Q: What does DFT (r2SCAN) give for MgHg(SeO4)2 (C2/m)?
A: The theoretical spin-orbit-corrected direct band-gap energy is 2.85 eV.

Q: What does r²SCAN+rVV10 give for BaTeSe2 (P2/m)?
A: The theoretical spin-orbit-corrected direct band-gap energy is 0.81 eV.

Task: estimate the r²SCAN+rVV10 result for Th2NaRb3S6 (C2/m, monoclinic).
Answer: theoretical spin-orbit-corrected direct band-gap energy 3.29 eV

Q: What does r²SCAN+rVV10 give for PbGe3Br8 (R-3m, rhombohedral)?
A: The theoretical spin-orbit-corrected direct band-gap energy is 2.38 eV.

Task: estimate the DFT (r2SCAN) result for SnAgYS3 (C2/m, monoclinic).
Answer: theoretical spin-orbit-corrected direct band-gap energy 1.34 eV

Q: What does r²SCAN+rVV10 give for InZnLaTe3 (P2_1/m, monoclinic)?
A: The theoretical spin-orbit-corrected direct band-gap energy is 0.91 eV.

Task: estimate the DFT (r2SCAN) result for bismuth sesquioxide (Bi2O3) (P-3m1, trigonal).
Answer: theoretical spin-orbit-corrected direct band-gap energy 1.62 eV
In the lab, Bi2O3 (β, tetragonal, P-421c) shows a band gap of 2.58 eV.

Q: What does DFT (r2SCAN) give for BiNaO2 (P2/c, monoclinic)?
A: The theoretical spin-orbit-corrected direct band-gap energy is 1.85 eV.

Q: What does DFT (r2SCAN) give for Tl2KF3 (Immm, orthorhombic)?
A: The theoretical spin-orbit-corrected direct band-gap energy is 2.99 eV.

Task: estimate the DFT (r2SCAN) result for Ra2ZrSnO6 (Fm-3m).
Answer: theoretical spin-orbit-corrected direct band-gap energy 4.46 eV

Q: What does r²SCAN+rVV10 give for MgPb2Br6 (C2/m, monoclinic)?
A: The theoretical spin-orbit-corrected direct band-gap energy is 2.90 eV.

Q: What does r²SCAN+rVV10 give for AlHTe (P1, triclinic)?
A: The theoretical spin-orbit-corrected direct band-gap energy is 2.65 eV.

Task: estimate the DFT (r2SCAN) result for Re2ThK2N6 (C2/m, monoclinic).
Answer: theoretical spin-orbit-corrected direct band-gap energy 1.74 eV

Task: estimate the r²SCAN+rVV10 result for C10H18O4Pb (P-1).
Answer: theoretical spin-orbit-corrected direct band-gap energy 4.38 eV

Task: estimate the r²SCAN+rVV10 result for La3Te4Br (Pnma, orthorhombic).
Answer: theoretical spin-orbit-corrected direct band-gap energy 0.08 eV

Q: What does r²SCAN+rVV10 give for Ga2Na2Te3 (C2/m, monoclinic)?
A: The theoretical spin-orbit-corrected direct band-gap energy is 1.49 eV.

Task: estimate the DFT (r2SCAN) result for V2TlRb3O8 (P-3m1, trigonal).
Answer: theoretical spin-orbit-corrected direct band-gap energy 2.99 eV

Task: estimate the r²SCAN+rVV10 result for Ra2Cs2O3 (P2_1/c, monoclinic).
Answer: theoretical spin-orbit-corrected direct band-gap energy 1.56 eV

Q: What does r²SCAN+rVV10 give for AuCsCl2 (P6_3/mmc, hexagonal)?
A: The theoretical spin-orbit-corrected direct band-gap energy is 3.67 eV.

Q: What does DFT (r2SCAN) give for ReRa2KO6 (P2_1/c, monoclinic)?
A: The theoretical spin-orbit-corrected direct band-gap energy is 2.48 eV.

Task: estimate the r²SCAN+rVV10 result for PbLi2Rb3Cl9 (P-3m1, trigonal).
Answer: theoretical spin-orbit-corrected direct band-gap energy 0.76 eV

Q: What does DFT (r2SCAN) give for OsNa4H6 (R-3c, rhombohedral)?
A: The theoretical spin-orbit-corrected direct band-gap energy is 2.25 eV.

Q: What does r²SCAN+rVV10 give for C20H12N2O4Pb (P-1, triclinic)?
A: The theoretical spin-orbit-corrected direct band-gap energy is 2.45 eV.

Q: What does DFT (r2SCAN) give for VPbCsO4 (P2_1/m, monoclinic)?
A: The theoretical spin-orbit-corrected direct band-gap energy is 3.85 eV.

Task: estimate the r²SCAN+rVV10 result for lead monotelluride (PbTe) (Cm, monoclinic).
Answer: theoretical spin-orbit-corrected direct band-gap energy 0.60 eV
As measured, PbTe (rocksalt, Fm-3m) has a smallest direct gap of 0.32 eV (300 K).

Q: What does DFT (r2SCAN) give for GaAcOS2 (Pbcm, orthorhombic)?
A: The theoretical spin-orbit-corrected direct band-gap energy is 2.98 eV.

Task: estimate the DFT (r2SCAN) result for SrPbO2H2Br2 (Cm, monoclinic).
Answer: theoretical spin-orbit-corrected direct band-gap energy 3.33 eV

Task: estimate the DFT (r2SCAN) result for SnAlLiO4 (Imma, orthorhombic).
Answer: theoretical spin-orbit-corrected direct band-gap energy 3.89 eV

Q: What does DFT (r2SCAN) give for InTlLi2S4 (I-4, tetragonal)?
A: The theoretical spin-orbit-corrected direct band-gap energy is 1.97 eV.

Task: estimate the r²SCAN+rVV10 result for WS2 (P-6m2).
Answer: theoretical spin-orbit-corrected direct band-gap energy 1.67 eV
In the lab, WS2 (phase not stated) shows a smallest direct gap of 2.06 eV (77 K, A exciton transition energy, exciton binding not added).

Task: estimate the r²SCAN+rVV10 result for InTl2CsCl4 (P2/m, monoclinic).
Answer: theoretical spin-orbit-corrected direct band-gap energy 2.36 eV

Q: What does r²SCAN+rVV10 give for HgH2S (C2/m, monoclinic)?
A: The theoretical spin-orbit-corrected direct band-gap energy is 1.68 eV.